Compound  Space group  Case  Method  Remark  Result
planar-constrained hexagonal h-Al0.67Sc0.33N with 8.33% of the cations replaced by B  -  in-plane lattice fixed to that of wurtzite (0001) at -2% biaxial strain, one Al28Sc16B4N48 special quasirandom structure  r²SCAN+rVV10  -  CN_eff(N) 2.9; mean bond length of nitrogen atoms 1.789 Å
amorphous oxide with a metal composition of In:Ga:Zn = 2:1:2  -  O atom (bonded to 1 In, 1 Ga and 2 Zn; to 1 In, 1 Ga and 1 Zn without the defect; 3.28 Å from the defect) at an O vacancy holding one H (charge -1; as H on metal; the missing O was bonded to 3 In and 1 Ga; nearest metals Ga at 1.6 Å, In at 2.2 Å, In at 2.4 Å, In at 2.5 Å and Ga at 3.4 Å)  r2SCAN  not checked against measurements; a learned potential made the glass; the structure isn't a minimum in HSE06; it may ionize in a larger cell; metals trap two of the electrons, and in HSE06 such forms are almost never as stable as charge +1; without the cell's charged background, about 0.2 eV higher per unit of positive charge; with the core hole its sign may differ  initial-state O 1s core-level binding energy shift relative to the O average in the defect-free film -0.21 eV; initial-state O 1s core-level shift (CLS) from the same atom's binding energy in the pristine structure 0.32 eV
a-InGaZnO4  -  In atom (bonded to 4 O; to 5 O without the defect; 2.70 Å from the defect) at interstitial H (charge -1; as a hydroxyl; nearest metals Zn at 2.6 Å, Ga at 2.7 Å, In at 2.7 Å, Zn at 2.8 Å and Ga at 2.8 Å)  HSE06 on r²SCAN geometries  such values missed their lab check, which had only other elements; a learned potential made the glass; metals trap two of the electrons, and in HSE06 such forms are almost never as stable as charge +1  ¹¹⁵In quadrupole coupling C_Q (eQV_zz/h) -242 MHz
gas-phase dissociation ZnCl(OiPr)⁺ → ZnCl⁺ + OiPr  -  -  ωB97M-V//ωB97X-D3(BJ)  not checked against measurements; the ion is at best metastable  D(0 K) 3.09 eV
(0001) surface of α-quartz (SiO2) with 9.7 geminal silanol groups per nm²  -  N atom (in C11H25HfN3; bonded to H, 2 C and Hf; donating an H bond to O; N-C 1.47 to 1.48 Å, N-Hf 2.31 Å) of reacted HfCp(NMe2)3 (turned into C11H25HfN3 (with H2 from the slab, on O)), adsorbed at an areal density of 0.70/nm²  r²SCAN ΔSCF on r²SCAN+rVV10 geometries  its lab check passed, but had no case like this; other products may be lower  N 1s XPS binding energy referred to the vacuum level of the surface before adsorption and calibrated to a single measured peak 405.35 eV
diamond cubic silicon  Fd-3m  Ge_i center, net magnetization 1 μB (q = +1), 0 μB (q = 0), metastable geometry for q = 0  r2SCAN  one charge is never the lowest (negative U); from an extrapolated curve; such values missed their lab check  E_rel (q = 0, from the q = +1 geometry) 0.20 eV
wurtzite zinc oxide  -  V_O center, charge +1, spin 1/2, about C3v symmetry, nucleus: Zn with 3 O at 1.93 to 1.94 Å, with the most spin, mean of 3 alike  PBEsol on HSE06 geometries  this charge is never the stable one; the isotropic part lacks core polarization  ⁶⁷Zn isotropic hyperfine interaction A_iso 63.5 MHz; ⁶⁷Zn anisotropic hyperfine constant b (A∥ = a + 2b) 4.75 MHz
Ir(111) with adsorbed CH2C(O)CHCCHC  -  -  rev-vdW-DF2  -  net QTAIM charge on the adsorbate -0.94 e; work function shift on adsorption at 1 adsorbate per 1.03 nm² -0.76 eV; highest unscaled harmonic adsorbate frequency ω_max 3066 cm^-1
bare W(110)  -  ordered monolayer of the carboxylic acid C11H5F17O2 (R-COOH → RCOO* + ½ H2, R = 1H,1H,2H,2H-perfluorodecyl), 2.83 molecules per nm², 1 per cell  BEEF-vdW on rev-vdW-DF2 geometries  not checked against measurements  energy of reaction per attached molecule starting from the unfunctionalised substrate and the gas (negative if downhill) -2.71 eV; work function Φ of the uncoated substrate 5.07 eV
amorphous oxide with a metal composition of In:Ga:Zn = 1:1:4  -  O vacancy (charge +1; the missing O was bonded to 1 In, 1 Ga and 2 Zn; nearest metals Ga at 1.8 Å, Zn at 2.0 Å, In at 2.5 Å, Zn at 2.6 Å and Ga at 3.2 Å)  r2SCAN  not checked against measurements; a learned potential made the glass; this form is never the stable one in HSE06  square root of the second central moment of the full EPR spectrum due to In, Ga and H hyperfine interactions 59.1 mT; rms EPR linewidth ΔB_rms (whole pattern, In, Ga and H hyperfine structure, top-contributing nucleus left out) 8.5 mT; normalized participation ratio of the spin density (~160-atom cell) 0.054
La3Tl5  Cmcm  r2SCAN structure, axes b < a < c  PBEsol + Boltzmann transport with a constant mean free path  the same calculation in r2SCAN missed its lab check  apparent carrier concentration from the magnitude of the mean Hall coefficient at 295 K 3.46 ×10²² cm⁻³; Hall mobility per nanometre of carrier mean free path (T = 295 K) 0.598 cm² V⁻¹ s⁻¹
the reaction Rh(cyclo[CH2CHCHCHCHCH])(MeCp)* → Rh(MeCp)* + cyclo[CH2CHCHCHCHCH]* on Rh(111)  -  -  RPBE//rev-vdW-DF2  the barrier may be too low, as DFT didn't follow the whole path; the barrier may be far too high, as the path may not begin at the reactant's lowest pose  activation energy (E_a) relative to the adsorbed reactant state 0.56 eV
Ge–Si bond cleavage in GeH2(SiH3)-SiH3 (a cluster model of SiGe) by F⁻ in aqueous solution  -  direct reaction in 1 M etchant without forming an adduct, 3 extra explicit solvent waters  ωB97M-V/SMD//B3LYP-D4  this method missed its lab check; ωB97M-V's barriers for Ge and SiGe are far above those from measured etch rates  ΔG‡ component at 25 °C from the electronic energy in vacuum 50.5 kJ/mol; implicit solvation term in ΔG‡ (25 °C) 62.0 kJ/mol; contribution of the zero-point energy change to the free energy of activation at 25 °C 2.5 kJ/mol; thermal enthalpy contribution to the Gibbs free energy of activation at 25 °C -0.1 kJ/mol; entropic contribution (−TΔS‡) to the Gibbs free energy of activation at 25 °C 53.6 kJ/mol
4H-silicon carbide  -  W_i center, 4H polytype, charge state +2  r2SCAN  such values missed their lab check  C 1s binding energy shift relative to defect-free bulk in the initial-state approximation (single atom 2.1 Å from the defect centre) 1.59 eV; C 1s binding energy shift from the defect-free crystal in the initial-state approximation, for one atom 2.2 Å from the defect centre (lower value of 2 site types at this distance) 1.55 eV; initial-state chemical shift of the carbon 1s binding energy, referenced to the perfect lattice, for the atom with the higher value of 2 distinct kinds lying 2.2 Å from the centre of the defect 1.61 eV; average change in carbon 1s binding energy from its perfect-crystal value for 2 atoms 2.3 Å from the defect center (initial-state approximation) 1.67 eV; C 1s binding energy shift relative to defect-free bulk in the initial-state approximation (single atom 2.4 Å from the defect centre) 1.61 eV; C 1s binding energy shift relative to defect-free bulk in the initial-state approximation (single atom 3.6 Å from the defect centre) 0.76 eV
gaseous VI3⁺  -  doublet, cation of: vanadium triiodide  r²SCAN-D4//ωB97X-D3(BJ)  -  electronic energy of the quartet relative to the doublet 1.09 eV
isolated H⁰–Sn⁰ atom pair  -  lowest electronic state found, positive when Sn carries the partial positive charge  scalar-relativistic r²SCAN  -  permanent dipole moment (PDM) at R = 1.2 Å -1.20 D; permanent dipole moment (PDM) at R = 1.3 Å -0.94 D; permanent dipole moment (PDM) at R = 1.4 Å -0.67 D
Langmuir–Hinshelwood step cyclo[CH(O)CH2CH2CHCHCH](a) + O(a) → cyclo[CCH(O)CH2CH2CHCH](a) + OH(a) over Ru(10-11)  -  -  harmonic transition-state theory on r²SCAN+rVV10//rev-vdW-DF2  the same calculation in rev-vdW-DF2 missed its lab check on barriers  lg(k_f/s⁻¹) at 200 °C, site-normalised, unit coverages 0.2; lg(k_f/s⁻¹) at 300 °C, site-normalised, unit coverages 2.5; lg(k_f/s⁻¹) at 400 °C, site-normalised, unit coverages 4.1; log10 of the reverse reaction rate per site in s⁻¹ at unit coverages and 300 °C 3.9
gaseous POI  -  name: iodooxophosphorus  ωB97M-V//ωB97X-D3(BJ)  -  E(cation//cation) − E(cation//neutral) -0.36 eV; change in anion energy upon geometry optimization from the neutral structure -0.32 eV
monoclinic HfO2  P21/c  interstitial N, charge +1, atom: O with 1 N at 1.47 Å and 3 Hf at 2.13 to 2.36 Å, 1.5 Å from the defect  PBEsol ΔSCF on r²SCAN geometries  such values missed their lab check  O 1s binding energy shift with respect to the corresponding site in the pristine bulk 2.34 eV; O 1s core-level shift with respect to the site-averaged pristine bulk value 2.11 eV
Pca2₁ ZrO2 with 3.12% Cd on cation sites, compensated by vacancies on 1.56% of O sites  -  no applied stress, one quasirandom Zr31CdO63 supercell, single-domain homogeneous reversal by way of the T phase (P4_2/nmc)  LDA  not checked against measurements  transition-state energy for polarization switching, relative to the initial polar state 27.9 meV per formula unit; energy of the switched state referenced to the as-built state, dopants staying on the same sites 9.0 meV per formula unit; ½ΔP on switching, c-axis component 51.7 μC cm⁻²
MoO2Cl2(ads) → MoO2Cl(ads) + Cl(ads) on Si-terminated tetragonal MoSi2(112)  -  -  rev-vdW-DF2  -  d_TS(Mo-Cl), breaking bond 3.00 Å; transition-state imaginary-mode wavenumber with immobile slab atoms, sign dropped 48 cm^-1; total net Bader charge of the adsorbed species in the TS geometry -2.75 e; ZPE correction to the forward barrier -0.02 eV
CdSe  P63mc  Co on Cd's site at the I2 stacking fault on (0001), charge 0  r2SCAN  not checked against measurements  segregation energy at the site closest to the fault plane (negative = bound) -0.016 eV; change in fault energy per 1% of sites, estimated for a dilute random solid solution -0.4 mJ/m²
IrSi  Pnma  O migration by the interstitial mechanism, in the fastest direction, along [010], under 1 bar each of H2O and H2, as if the solution stayed dilute and no compound formed  r²SCAN+rVV10 + harmonic transition-state theory on rescaled r²SCAN geometries and vibrations  not checked against measurements; one hop wasn't confirmed by a DFT saddle, so a barrier may be higher  common logarithm of the permeability coefficient in atoms per metre per second at 100 °C -15.9; common logarithm of the permeability coefficient in atoms per metre per second at 400 °C 0.0; common logarithm of the permeability coefficient in atoms per metre per second at 800 °C 7.5
cubic MgO (210) slab model (rock salt, Fm-3m, 16 cation layers, no substrate)  -  cell: 2×1, cell area: 39 Å², HF uptake: 2 per face per cell  PBEsol on r²SCAN+rVV10 geometries  not checked against measurements; sensitive to the arrangement of H  abs(E_vac(top face) − E_vac(bottom face)) 0.00 eV
bare Cu(111)  -  reaction HfCp(NMe2)3 → Hf(C5H5)(NMe2)2* + NMe2* (HfCp(NMe2)3 = (cyclopentadienyl)tris(dimethylamido)hafnium) at a full inhibitor layer of ethanol (bound by EtOH → C2H5O* + ½ H2; 4.7 per nm²), 1.48 nm² cell, gas at 10 Pa  transition-state theory on r²SCAN+rVV10  not checked against measurements; a surface atom is drawn up, over an unknown barrier; an unconfirmed saddle; includes a rearrangement of the surface; the inhibitors move aside, over an unknown barrier; the product can fall back, so it assumes a further step that takes 1 s; with estimated vibrations  log10 of net reaction events per site per second at 150 °C, disregarding competing reactions -22.6; log10 of net reaction events per site per second at 250 °C, disregarding competing reactions -21.6; log10 of net reaction events per site per second at 350 °C, disregarding competing reactions -20.8
GaEt3 adsorbed on bare Si0.5Ge0.5(100), with buckled dimers (p(2×2))  -  coverage 0.82 per nm², reacted: split into GaC4H10 (on Ge) and C2H5 (on Si), 1 Ga-C bond opened  ωB97M-V//r²SCAN+rVV10  the same calculation in r2SCAN+rVV10 missed its lab check; one random arrangement of the alloy; other products may be lower  reaction energy for chemisorption from the gas, with reaction at the surface (negative = exothermic) -3.08 eV
gas-phase dissociative ionization e⁻ + Mg(NH2)(OtBu) → Mg(NH2) + OtBu⁺ (rearranged) + 2 e⁻  -  -  B2GP-PLYP-D3(BJ)//ωB97X-D3(BJ)  not checked against measurements  0 K thermochemical limit for the reaction 10.05 eV
gas-phase dissociative ionization e⁻ + BF3(SMe2) → BF3 + Me2S⁺ + 2 e⁻  -  -  PBE0-D3(BJ)//ωB97X-D3(BJ)  not checked against measurements  0 K thermochemical limit for the reaction 8.91 eV
F_Se/V_Se complex (vacancy on the opposite side of the layer) in free-standing monolayer 2H-WSe2  -  -  HSE06  such sites, shapes and spins missed their lab check  total spin moment, charge state +1 0.0 μ_B; separation between the F atom and its closest neighbour, W, for q = +1 2.18 Å; Bader charge of the F atom in charge state +1 -0.73 e; total spin moment, charge state 0 1 μ_B; separation between the F atom and its closest neighbour, W, for q = 0 2.17 Å; Bader charge of the F atom in charge state 0 -0.74 e
gas-phase dissociative electron attachment e⁻ + ZrCl2(OiPr) → ZrCl2 + OiPr⁻  -  -  PBE0-D3(BJ)//ωB97X-D3(BJ)  not checked against measurements  0 K thermochemical limit for the reaction 3.56 eV
gaseous NbF5(PH3)  -  name: pentafluoro(phosphine)niobium  ωB97M-V//ωB97X-D3(BJ)  not checked against measurements; DFT may falsely share the charge between the ion's pieces  adiabatic ionisation energy (cation relaxes to weakly associated fragments) 9.73 eV
gas-phase dissociation TaCl(OEt)⁻ → TaCl + OEt⁻  -  -  ωB97M-V//ωB97X-D3(BJ)  not checked against measurements; a ground state's spin is unsure  D(0 K) 4.64 eV